DFT results

optB86b-vdW gives a neutral Si vacancy in Ge3Si2C3 (Fmm2) (64-atom cell, from the pure elements) (remark: doubtful: it includes the strain energy of another functional's geometry) a defect formation enthalpy ΔHf of 2.09 eV.

r²SCAN gives the neutral point defect Cu_Ti in ordered Hf0.5Ti0.5CuGe2 (P4mm) (32-atom supercell, referenced to the pure elements) a defect formation enthalpy ΔHf of 3.24 eV.